DFT results

## RuNbO4 (C2/m), no spin
DFT (r2SCAN) results
density: 6.43 g/cm³
cohesive energy: 6.04 eV/atom
states at Fermi level: 0.514 per eV per atom

## Pt₂Te (P6₃/mmc, No. 194)
DFT (r2SCAN) results
magnetic moment: 0.0 μB per atom

## Ho₅Re₂O₁₂ (C2/m, No. 12)
DFT (r2SCAN) results
remark: 4f moments left out; the magnetic order is undecided
magnetic moment: 0.1 μB per atom

## SrO₂ (strontium dioxide) (I4/mmm, No. 139)
DFT (r2SCAN) results
density: 4.75 g/cm³
cohesive energy: 4.58 eV/atom
observed: density = 4.78 g/cm³ (tetragonal, 298 K)

## RbSc₅Te₈ (C2/m, No. 12)
r2SCAN+rVV10 results
magnetic moment: 0.0 μB per atom

## Co₃Al₂Sn₂ (Immm, No. 71), (100) face
DFT (r2SCAN) results
surface energy: 1.3 J/m²

## HfTi2C (Cmmm)
DFT (r2SCAN) results
calculated band gap: 0.0 eV

## Li₂CeMnO₄ (I4̄m2, No. 119)
a test of r2SCAN+U's magnetic order (no splitting calculated) results
remark: not an altermagnet
mean altermagnetic splitting in HSE06: 0.000 eV

## ScZr₉Al₂ (P4/mmm, No. 123)
DFT (r2SCAN) results
formation energy: -0.2 eV per atom

## orthorhombic silicon(IV) sulfide
rev-vdW-DF2 results
binding energy of chains: 116 meV/Å
free chain's energy above the lowest solid: 128.3 meV/Å

## B2 MnNi (Pm3̄m, No. 221)
DFT (r2SCAN) results
largest atomic moment: 3.78 μB
magnetisation: 2.25 T
size of the spin polarisation at Fermi level: 39 %
lead of parallel spins over the best other order: 141 meV per magnetic atom

## Mn5W(PO4)6 (P1)
r2SCAN+U results
volume: 13 Å³ per atom

## O3-sodium cobalt oxide, NM calculation
r2SCAN+U results
formation energy: -1.5 eV per atom

## Li₈Ti₄O₁₁ (P1, No. 1)
DFT (r2SCAN) results
shear modulus: 69 GPa
Young's modulus: 169 GPa

## CaGeTe₂ (Pm, No. 6)
r2SCAN+rVV10, harmonic results
lowest optical phonon at Γ (negative if imaginary) by r2SCAN: 49 cm⁻¹
highest phonon at Γ without the LO shift by r2SCAN: 192 cm⁻¹
lowest phonon among the waves that double the cell (negative if imaginary) by r2SCAN: 27 cm⁻¹
most imaginary phonon (negative, or 0 if there is none) by r2SCAN: 0 cm⁻¹
top of the phonon spectrum by r2SCAN: 219 cm⁻¹
mean phonon frequency by r2SCAN: 116 cm⁻¹

## PrRhIn (P6̄2m, No. 189), (112̄0) face
DFT (r2SCAN) results
surface energy: 1.2 J/m²

## Ag₃Au₃In (P6₃/m, No. 176)
DFT (r2SCAN) results
formation energy: -0.1 eV per atom

## YNi4Ga6 (P-6m2)
DFT (r2SCAN) results
formation energy: -0.5 eV per atom

## Zr3Pd4Bi4 (P-43m)
DFT (r2SCAN) results
volume: 24 Å³ per atom

## Mn₁₃Fe₃ (Amm2, No. 38), (013) face
DFT (r2SCAN) results
surface energy: 1.9 J/m²

## PdPt₃ (I4/mmm, No. 139)
DFT (r2SCAN) results
density: 18.90 g/cm³
energy above competing phases: 0 meV/atom
cohesive energy: 5.31 eV/atom
states at Fermi level: 1.41 per eV per atom

## FeCo₅Ga₂ (I4/mmm, No. 139)
DFT (r2SCAN) results
largest atomic moment: 3.05 μB
magnetisation: 1.38 T
size of the spin polarisation at Fermi level: 16 %
lead of parallel spins over the best other order: 22 meV per magnetic atom

## K3NaRu2O8 (P-3m1)
hybrid DFT (HSE06) results
calculated least direct gap: 2.62 eV

## NaPr₂RuO₆ (P2₁/c, No. 14), double counting: following, kelvin: 600
r2SCAN+DMFT at 600 K results
remark: 4f levels left out
magnetic ions' share of the states at the poorer edge of the gap by DMFT, taken as 0 if there is no gap or a wide band sets it: 52 %

## LiPdH3 (Pm-3m)
DFT (r2SCAN) results
shear modulus: 41 GPa
Young's modulus: 108 GPa

## PrFeCo4 (P-6m2)
DFT (r2SCAN) results
bulk modulus: 135 GPa

## MgCoGa₂ (P2₁/c, No. 14)
DFT-PBEsol results
volume: 15 Å³ per atom

## CdSnSb₂ (I4̄2d, No. 122), (110) face
DFT (r2SCAN) results
surface energy: 0.5 J/m²

## HfVTc (Imma), (103) surface
DFT (r2SCAN) results
work function: 3.9 eV

## VFe₃Si₂ (P3̄m1, No. 164)
DFT (r2SCAN) results
largest atomic moment: 1.40 μB
magnetisation: 0.00 T
size of the spin polarisation at Fermi level: 0.00 %
lead of parallel spins over the best other order: -28 meV per magnetic atom

## RuGa₂ (Fddd, No. 70)
DFT (r2SCAN) results
magnetic moment: 0.0 μB per atom

## BaSrEuBiO₆ (P1̄, No. 2)
DFT (r2SCAN) results
largest atomic moment: 5.92 μB
magnetisation: 0.44 T
lead of parallel spins over the best other order: 3 meV per magnetic atom